First-principles data

compound; space group; system; expt.; theory; remark; result
GeSb2S4; -; 2D form; -; DFT (LDA); doubtful; VBM depth below vacuum 5.20 eV
monoclinic indium digermanate; -; uniaxially strained by +2% along [010], zero transverse strain; -; DFT (PBEsol); -; average electron effective mass 0.23 m_0
trigonal Sc5Al3N8; P3m1; -; -; DFT (LDA); doubtful: it includes the strain energy of another functional's geometry; E − E(P-6m2 order, 75% unlike pairs) -27.95 meV atom⁻¹
orthorhombic HfZrO4 (hafnium zirconate); Cmmm; -; -; WC; doubtful: it includes the strain energy of another functional's geometry; relative energy E_rel (reference: C2/m structure) 12.80 meV atom⁻¹
monoclinic SnGeSi10; Cm; biaxially strained by -1% in the (100) plane; -; AM05; -; "orientationally averaged effective hole mass (harmonic average) 0.202 m_0; strain-induced change in total energy 2.711 meV atom⁻¹; average in-plane stress (σ_xx + σ_yy)/2 (tensile > 0) -2.019 GPa"
β-indium(II) selenide; P63/mmc; -; -; DFT (LDA); -; V/N 27.8 Å³ per atom
monoclinic Te2GeO6; P21/c; +3% strain applied along the [001] axis; -; PBE0@PBE; -; calculated VBM–CBM gap 5.92 eV
trigonal Cd3S2Se; P3m1; -; -; PET-OMat-S (machine-learned potential); -; V/N 27.4 Å³ per atom
tetragonal Ca2ScTaO6; I4/m; -; -; DFT (PBE); -; "density 5.292 g/cm3; mean nearest-neighbour distance 2.095 Å; lattice constant a 5.586 Å; unit cell dimension c 8.088 Å; mean Sc-site bond distance (CN = 6) 2.090 Å"
Na2TaNbO6; R3; -; -; DFT (PBE); -; "elastic stiffness constant C33 196.3 GPa; elastic stiffness constant C44 43.27 GPa"
SnGeO2; Pnma; -; -; DFT (LDA); doubtful: it includes the strain energy of another functional's geometry; E_f -1.40 eV atom⁻¹
WC; P63mc; -; WC (simple hexagonal, P-6m2): density 15.7 g/cm³; DFT (r2SCAN); -; "lattice constant a 3.158 Å; unit cell dimension c 11.76 Å; density 12.80 g/cm3; mean nearest-neighbour distance 2.000 Å; smallest first-neighbour distance of carbon 1.992 Å; largest C–ligand distance in the first coordination shell 2.058 Å"